MgYSn₂ (#139) was studied in DFT (PBEsol), where its DOS within ~0.2 eV of EF equals 0.420 states/eV per atom, its average band velocity magnitude at EF equals 6.383 10⁵ m/s, its Hill shear modulus equals 34.73 GPa, its Young's modulus E in the Hill approximation equals 87.54 GPa, its stiffness matrix element C11 equals 87.66 GPa and its stiffness matrix element C12 equals 45.08 GPa.